Calculated properties

With PET-OMAD-S (machine-learned potential), we obtain for Ba3Al2Zn (P4/mmm) (remark: without LO-TO splitting) a highest zone-center phonon of 162 cm⁻¹. With HSE06 hybrid DFT, we obtain for Ag$_3$Cd (Pm-3m) (remark: without LO-TO splitting) a highest zone-center phonon of 147 cm⁻¹. Calculations on MgYCu4 (F-43m) with HSE06 hybrid DFT (remark: without LO-TO splitting) yield a highest zone-center phonon of 242 cm⁻¹. Calculations on MgPb$_7$SSe$_7$ (P3m1) with GGA-PBEsol (remark: doubtful: the cells may differ in a second way, such as a distortion that only some of them made, so their differences needn't come from the stated change; without LO-TO splitting) yield a highest zone-center phonon of 237 cm⁻¹. With r2SCAN meta-GGA, we obtain for AlB$_2$N$_3$ (I-4m2) (remark: without LO-TO splitting) a highest zone-center phonon of 1128 cm⁻¹. With GGA-PBEsol, we obtain for Cd$_5$MgTe$_6$ (C222) (remark: without LO-TO splitting) a highest zone-center phonon of 248 cm⁻¹. With r2SCAN meta-GGA, we obtain for ScSi (Pnma) (remark: without LO-TO splitting) a highest zone-center phonon of 399 cm⁻¹. With PET-OMat-S (machine-learned potential), we obtain for CsCdCuSe2 (Cmme) (remark: without LO-TO splitting) a highest zone-center phonon of 297 cm⁻¹.